Simulation summary

Task: estimate the ωB97M-V//PBE0-D3(BJ) result for the gas-phase reaction PH3 + NH3 → PH2(NH2) + H2 (remark: not checked against measurements).
Answer: reaction enthalpy at 298 K 38.4 kJ/mol, Gibbs energy of reaction at 298 K and 1 bar 42 kJ/mol, Gibbs energy of reaction at 500 K and 1 bar 44 kJ/mol and Gibbs energy of reaction at 700 K and 1 bar 45 kJ/mol

Q: What does CCSD(T)//PBE0-D3(BJ) give for the gas-phase reaction EtCpH → cyclo[C(CH2)CH2CHCHCH] + CH3 (EtCpH: 1-ethylcyclopentadiene)?
A: The reaction enthalpy at 298 K is 290.7 kJ/mol.

Q: What does r²SCAN with a full core hole give for an O atom (neighbours Ga at 1.81 Å (which has 4 O), Zn at 1.96 Å (4 O), Zn at 1.96 Å (4 O); 2.81 Å from the defect) at an O vacancy (charge 0; the missing O was bonded to 1 In, 1 Ga and 2 Zn; nearest metals In at 1.7 Å, Ga at 1.7 Å, Zn at 2.4 Å, Zn at 2.8 Å and In at 3.6 Å) in InGaZnO4 (amorphous) (remark: such values missed their lab check; a learned potential made the glass)?
A: The shift of the onset of the O K-edge absorption (relative to the same atom without the defect) is -0.45 eV and the shift of the centroid of the O K-edge absorption (relative to the same atom without the defect) is 0.46 eV.

Q: What does r²SCAN+rVV10 give for Pca2₁ HfO2 with 12.5% Cr on cation sites, compensated by vacancies on 3.12% of O sites (relaxed lattice parameters and positions (zero stress), one Hf28Cr4O62 SQS, no configurational averaging) (remark: not checked against measurements)?
A: The lattice constant a is 5.204 Å, the lattice constant b is 4.990 Å and the lattice constant c is 5.042 Å.